Calculated properties

1. Ta3Se4 [P63/m], (0001) surface, 8.5 Å film: DFT (PBEsol) DOS within ~0.2 eV of E_F 0.786 states/eV per atom
2. CoAl₆Si₂ [P31m], neutral vacancy on the Al sublattice (V_Al) (12-fold site), periodic cell with 27 atoms: r2SCAN meta-GGA average outward displacement of the defect's nearest neighbors -0.077 Å, largest atomic shift in the host crystal 0.192 Å
3. BaMgAuAg(112̄0) surface [R3m], 9.5-Å-thick slab: r2SCAN meta-GGA mean nearest-neighbor separation 2.901 Å, separation of the film's two opposite outermost atomic planes 7.207 Å, shortest interatomic contact 2.681 Å
4. CsSnS₃, (110)-oriented film, t ≈ 7 Å, outermost S atoms replaced with Te: DFT-LDA electron affinity χ 3.7 eV
5. BaMgPdAl(112̄0) surface [R3m], 8.9-Å-thick slab: mBEEF E_vac − E_F 3.0 eV
6. quadruple perovskite CeMn₄Cu₃O₁₂, Li at the Cu position (Li_Cu), on 1 of 6 sublattice sites: r2SCAN meta-GGA (remark: doubtful: it includes the strain energy of another functional's geometry) substitutional energy -2.6 eV
7. Ga₆PAs₅(100) surface [C2], 11.9-Å-thick slab: DFT-LDA IP 5.0 eV
8. K₄CdBi₂(112̄0) surface [R3̄m], 15.2-Å-thick slab: DFT-LDA (remark: doubtful: it includes the strain energy of another functional's geometry) surface energy per unit area 0.3 J m⁻²